| compound | system | method | remark | NQCC C_Q for Ga-71 [MHz] |
|---|---|---|---|---|
| amorphous InGaZnO4 of low density (5.24 g/cm³) | Ga atom (bonded to 4 O; 3.09 Å from the defect) at an O vacancy holding two H (charge 0; as two H on metals; the missing O was bonded to 2 In and 2 Zn; nearest metals Zn at 2.1 Å, In at 2.2 Å, Zn at 2.6 Å, In at 3.2 Å and Ga at 3.4 Å) | HSE06 on r²SCAN geometries | such values missed their lab check; a learned potential made the glass; includes a lasting rearrangement of the glass | 15.3 |
| amorphous In-Ga-Zn oxide (In:Ga:Zn = 1:3:2) | Ga atom (bonded to 4 O; 3.96 Å from the defect) at an O vacancy holding two H (charge 0; as two H on metals; the missing O was bonded to 2 Ga and 1 Zn; nearest metals Ga at 1.7 Å, Zn at 2.0 Å, Ga at 2.0 Å, Ga at 3.1 Å and In at 3.4 Å) | HSE06 on r²SCAN geometries | such values missed their lab check; a learned potential made the glass | 18.7 |